DFT results

## β-Si₃N₄ in No. 176, complex of Si-site Ge and Si-site Mg (GeSi–MgSi), charge -1, spin 1/2, about Cs symmetry, nucleus: Si with 4 N at 1.73 to 1.74 Å, 3.31 Å from the atom with the most spin, mean of 2 alike
PBEsol on HSE06 geometries results
remark: the isotropic part lacks core polarization
isotropic hyperfine interaction with the ²⁹Si nucleus: 3.58 MHz
axial spin-dipolar term b of the ²⁹Si A-tensor (A∥ = a_iso + 2b): -0.48 MHz

## 4H-SiC in No. 186, complex of Si-site Ti and a native C interstitial (Ti(Si)–Cᵢ), 4H polytype, charge +1, spin 1/2, on the quasi-cubic site of Si, about Cs symmetry, nucleus: Si with 4 C at 1.86 to 1.93 Å, 4.54 Å from the atom with the most spin
HSE06 results
remark: this charge is never the stable one; the isotropic part lacks core polarization
isotropic hyperfine interaction with the ²⁹Si nucleus: -34.3 MHz
axial spin-dipolar term b of the ²⁹Si A-tensor (A∥ = a_iso + 2b): -3.72 MHz

## Si, complex of Au at a substitutional site and the vanadium interstitial, charge -1, spin 3/2, about C3v symmetry, nucleus: Si with 4 Si at 2.36 to 2.43 Å and 1 V at 2.72 Å, 2.72 Å from the atom with the most spin, mean of 3 alike
r2SCAN on HSE06 geometries results
remark: sensitive to the k-mesh; the isotropic part lacks core polarization
isotropic hyperfine interaction with the ²⁹Si nucleus: 3.82 MHz
axial spin-dipolar term b of the ²⁹Si A-tensor (A∥ = a_iso + 2b): -2.89 MHz

## Si₂N₂O in No. 36, Si-site Co (CoSi), charge -1, spin 2, about C1 symmetry, nucleus: Si with 1 O at 1.63 Å and 3 N at 1.68 to 1.73 Å, 3.01 Å from the atom with the most spin
HSE06 results
remark: the isotropic part lacks core polarization
isotropic hyperfine interaction with the ²⁹Si nucleus: 2.11 MHz
axial spin-dipolar term b of the ²⁹Si A-tensor (A∥ = a_iso + 2b): -0.34 MHz

## zircon-type HfSiO₄, Hf-site vanadium, charge -1, spin 1, about Cs symmetry, nucleus: Si with 4 O at 1.62 to 1.63 Å, 2.85 Å from the atom with the most spin
PBEsol on HSE06 geometries results
remark: the isotropic part lacks core polarization
isotropic hyperfine interaction with the ²⁹Si nucleus: -0.98 MHz
axial spin-dipolar term b of the ²⁹Si A-tensor (A∥ = a_iso + 2b): -0.66 MHz

## zinc-blende SiGe in F-43m, Sn on Ge's site next to interstitial H, an ordered alloy, charge 0, spin 1/2, about C3v symmetry, nucleus: Si with 4 Ge at 2.40 Å, 6.14 Å from the atom with the most spin, mean of 3 alike
PBEsol on HSE06 geometries results
remark: this charge is never the stable one; sensitive to the k-mesh; rough, as it's sensitive to the k-mesh; the isotropic part lacks core polarization
isotropic hyperfine interaction with the ²⁹Si nucleus: -3.42 MHz
axial spin-dipolar term b of the ²⁹Si A-tensor (A∥ = a_iso + 2b): -1.26 MHz

## α-quartz SiO2 in P3221, Hg on Si's site, charge +1, spin 3/2, about C1 symmetry, nucleus: Si with 4 O at 1.60 to 1.67 Å, 1.67 Å from the atom with the most spin
PBEsol on HSE06 geometries results
remark: a lower, rearranged state exists; the ground state is unsure; the isotropic part lacks core polarization
isotropic hyperfine interaction with the ²⁹Si nucleus: 10.7 MHz
axial spin-dipolar term b of the ²⁹Si A-tensor (A∥ = a_iso + 2b): -0.43 MHz

## zinc-blende BN, complex of B-site Si and the B vacancy (SiB–VB), charge -1, spin 1/2, about Cs symmetry, nucleus: Si with 4 N at 1.62 to 1.74 Å, part of the defect, 3.97 Å from the atom with the most spin
HSE06 results
remark: the isotropic part lacks core polarization
isotropic hyperfine interaction with the ²⁹Si nucleus: -0.92 MHz
axial spin-dipolar term b of the ²⁹Si A-tensor (A∥ = a_iso + 2b): -0.58 MHz